Sr2NI [R-3m]
functional: PET-OMat-S (machine-learned potential)
elastic stiffness c44: 20.10 GPa
ν_VRH: 0.249
polycrystalline longitudinal elastic wave velocity v_l: 3.902 km/s
polycrystalline transverse sound velocity: 2.257 km/s
elastic Debye temperature θ_D: 247.0 K